compound & symmetry & theory & site moments (Cu) [μB] \\
\hline
Sr2CuF8 & C2/m & r2SCAN & 0.24 \\